{"formula": "Mo", "sg": "Im-3m", "case": "O-S pair (interstitial O and S on Mo's site), 108-site supercell, 2.79 Å apart, sharing no host neighbours, O beside 5 Mo", "xc": "r²SCAN", "change in the relaxation volume on pairing [Å³]": 1.2, "largest displacement of a host atom [Å]": 0.36, "Bader charge of O [e]": -1.24, "shortest O-Mo distance [Å]": 1.95, "Bader charge of S [e]": -1.01, "shortest S-Mo distance [Å]": 2.43}
{"formula": "ruthenium", "sg": "P63/mmc, no. 194", "case": "interstitial O paired with Mo substituting for Ru, 96-site cell, d_pair = 3.12 Å, 2 host neighbors in common, CN(O–Ru) = 4", "xc": "r²SCAN", "change in the relaxation volume on pairing [Å³]": -0.1, "largest displacement of a host atom [Å]": 0.38, "Bader charge of Mo [e]": 0.80, "shortest Mo-Ru distance [Å]": 2.62, "displacement of Mo off the lattice site [Å]": 0.03, "Bader charge of O [e]": -0.96}
{"formula": "copper", "sg": "Fm-3m, no. 225", "case": "substitutional Zn-Cl pair (both on Cu sites), 108-site supercell, pair separation 5.13 Å, ideal site separation 5.05 Å, 1 common host neighbor", "xc": "r²SCAN", "change in the relaxation volume on pairing [Å³]": -0.1, "largest displacement of a host atom [Å]": 0.09, "Bader charge of Zn [e]": 0.29, "shortest Zn-Cu distance [Å]": 2.49, "displacement of Zn off the lattice site [Å]": 0.03, "Bader charge of Cl [e]": -0.61}